Relaxed structures from a DFT study of Ni at the (11-23)[1-100] symmetric tilt grain boundary in hcp Ru

They can include metastable forms and reference structures, such as a clean host or a free molecule. Learned potentials proposed many of the starting structures, and made any amorphous part.

A bicrystal and its third vector (NiRu155), relaxed in r2SCAN:
156
Lattice="7.0255 -5.8839 0.0084 7.0255 5.8839 0.0065 0.0276 -0.0043 26.0132" pbc="T T T"
Ru 9.367 -3.163 0.008
Ru 1.206 0.243 0.579
Ru 5.888 0.24 0.577
Ru 10.576 0.242 0.578
Ru 6.913 -2.151 1.219
Ru 4.572 3.734 1.21
Ru 9.254 3.735 1.211
Ru 6.071 -4.638 1.684
Ru 3.731 1.249 1.688
Ru 8.416 1.249 1.687
Ru 4.516 -1.297 2.026
Ru 9.199 -1.295 2.039
Ru 6.86 4.587 2.032
Ru 8.397 -3.76 2.567
Ru 6.056 2.123 2.56
Ru 10.738 2.121 2.561
Ru 2.163 -0.339 3.079
Ru 6.848 -0.336 3.089
Ru 11.529 -0.337 3.094
Ru 6.06 -2.787 3.604
Ru 3.718 3.096 3.599
Ru 8.401 3.097 3.597
Ru 6.856 -5.281 4.09
Ru 4.516 0.606 4.08
Ru 9.199 0.607 4.08
Ru 3.723 -1.872 4.534
Ru 6.063 4.006 4.544
Ru 8.405 -1.878 4.552
Ru 2.16 1.541 5.032
Ru 6.848 1.543 5.032
Ru 11.526 1.544 5.033
Ru 1.386 -0.928 5.526
Ru 6.069 -0.928 5.541
Ru 10.753 -0.935 5.547
Ru 6.852 -3.408 6.027
Ru 4.512 2.479 6.022
Ru 9.194 2.472 6.021
Ru 3.722 0.001 6.51
Ru 8.403 -0.006 6.51
Ru 13.086 -0.004 6.509
Ru 4.512 -2.48 6.994
Ru 9.195 -2.483 7.007
Ru 6.852 3.399 7.002
Ru 1.383 0.925 7.483
Ru 6.068 0.927 7.492
Ru 10.755 0.928 7.492
Ru 2.162 -1.532 7.986
Ru 6.846 -1.541 7.991
Ru 11.526 -1.543 8.003
Ru 6.066 -4.012 8.464
Ru 3.723 1.866 8.487
Ru 8.405 1.875 8.48
Ru 4.521 -0.609 8.935
Ru 9.197 -0.611 8.944
Ru 6.859 5.272 8.941
Ru 3.722 -3.099 9.413
Ru 8.407 -3.087 9.428
Ru 6.056 2.783 9.423
Ru 2.164 0.331 9.922
Ru 11.552 0.331 9.939
Ru 6.833 0.326 9.953
Ru 6.058 -2.133 10.48
Ru 10.722 -2.122 10.485
Ru 8.405 3.756 10.453
Ru 6.848 -4.603 10.972
Ru 4.492 1.302 11.006
Ru 9.215 1.293 10.982
Ru 3.727 -1.236 11.314
Ru 8.419 -1.25 11.318
Ru 6.087 4.627 11.333
Ni 9.201 -3.747 11.737
Ru 4.557 -3.734 11.802
Ru 6.928 2.146 11.804
Ru 10.596 -0.261 12.424
Ru 1.26 -0.189 12.414
Ru 5.902 -0.241 12.431
Ru 7.146 -2.745 13.044
Ru 9.364 3.166 12.985
Ru 4.752 3.158 13.054
Ru 3.519 -0.26 13.596
Ru 8.179 -0.255 13.601
Ru 12.879 -0.253 13.592
Ru 4.867 -3.732 14.196
Ru 9.558 -3.74 14.152
Ru 7.185 2.143 14.224
Ru 5.71 -1.264 14.687
Ru 10.372 -1.252 14.69
Ru 8.02 4.635 14.686
Ru 7.251 -4.604 15.03
Ru 4.916 1.274 15.031
Ru 9.591 1.285 15.018
Ru 3.363 -2.132 15.544
Ru 8.063 -2.15 15.557
Ru 5.703 3.751 15.57
Ru 2.569 0.331 16.065
Ru 7.262 0.324 16.086
Ru 11.941 0.331 16.08
Ru 5.704 -3.104 16.593
Ru 3.352 2.775 16.571
Ru 8.049 2.782 16.594
Ru 4.909 -0.619 17.066
Ru 9.59 -0.614 17.081
Ru 7.248 5.268 17.078
Ru 8.039 -4.018 17.543
Ru 5.696 1.861 17.537
Ru 10.383 1.867 17.538
Ru 7.26 -1.553 18.036
Ru 11.939 -1.558 18.033
Ru 2.577 -1.549 18.019
Ru 3.352 0.919 18.518
Ru 8.037 0.919 18.527
Ru 12.719 0.917 18.526
Ru 4.91 -2.486 19.009
Ru 9.595 -2.489 19.017
Ru 7.25 3.396 19.014
Ru 1.017 -0.009 19.505
Ru 5.7 -0.008 19.505
Ru 10.382 -0.007 19.505
Ru 7.252 -3.414 20.003
Ru 4.908 2.47 19.993
Ru 9.594 2.473 19.995
Ru 3.353 -0.936 20.475
Ru 8.036 -0.935 20.492
Ru 12.719 -0.936 20.491
Ru 2.576 1.533 20.979
Ru 7.259 1.533 20.98
Ru 11.942 1.533 20.98
Ru 5.698 -1.885 21.479
Ru 10.381 -1.884 21.477
Ru 8.04 3.999 21.469
Ru 7.247 -5.284 21.943
Ru 4.905 0.598 21.935
Ru 9.588 0.598 21.934
Ru 3.36 -2.795 22.41
Ru 8.043 -2.796 22.425
Ru 5.701 3.089 22.416
Ru 2.573 -0.342 22.923
Ru 7.257 -0.344 22.939
Ru 11.94 -0.342 22.939
Ru 5.707 -3.767 23.448
Ru 3.366 2.116 23.455
Ru 8.049 2.117 23.455
Ru 4.903 -1.302 23.976
Ru 9.587 -1.303 23.99
Ru 7.245 4.58 23.982
Ru 8.031 -4.644 24.334
Ru 5.689 1.24 24.326
Ru 10.37 1.241 24.327
Ru 7.19 -2.156 24.812
Ru 4.85 3.729 24.803
Ru 9.533 3.728 24.804
Ru 3.529 0.238 25.434
Ru 8.213 0.233 25.438
Ru 12.899 0.235 25.437
Ru 4.712 -3.169 26.006
Ru 7.053 2.715 26.012
